Simulation summary

Compound	Symmetry	Case	Theory	Average DOS within approximately ±0.2 eV of the Fermi level [states/eV per atom]
NbSb₂	C2/m	-3.6% biaxial strain in the (010) plane, other dimensions held	SCAN	0.157
PdSn	Pnma	-0.5% biaxial strain in the (010) plane	PW91	0.238